First-principles data

compound & symmetry & case & method & calculated minimum direct band gap [eV] & experiment \\
\hline
CGeO8SiSn & Imm2 & - & PBE & 1.952 & - \\
zinc-blende GaN & F-43m & +3% uniaxial strain along [111] & PBE & 1.312 & unstrained GaN (cubic, F-43m): band gap 3.3 eV \\
Al2GaInO6 & R3 & [0001] axis strained uniaxially by -1.6% & PBE & 3.149 & - \\
NaCl & Fm-3m & on the lattice of NaBr & LDA & 4.184 & unstrained NaCl (Fm-3m): band gap 9.0 eV \\
WMoO6 & P4mm & - & HSE06@PBE & 1.839 & - \\
AlAsB2P2 & Imm2 & - & HSE06@PBE & 1.040 & - \\
cubic calcium fluoride & - & [110] axis strained uniaxially by +0.75% & GW (G0W0 from PBE) & 10.80 & unstrained CaF2 (fluorite, Fm-3m): smallest direct gap 11.7 eV (single crystal, Γ15-Γ1 interband transition, above exciton peak, reflection spectra) \\
SiGe7 & Amm2 & -1% uniaxial strain along [010] & HSE06 & 0.541 & - \\